Computed values

* GaEu₃O₆ (Cmc2₁): DFT (r2SCAN) ⟨V_Bader⟩(Eu) 15.1 Å^3, ⟨V_Bader⟩(Ga) 9.4 Å^3, ⟨V_Bader⟩(O) 14.3 Å^3
* V₂CrO₆ (P4₂/mnm): r2SCAN+U ⟨V_Bader⟩(Cr) 7.5 Å^3, ⟨V_Bader⟩(V) 6.4 Å^3, ⟨V_Bader⟩(O) 11.3 Å^3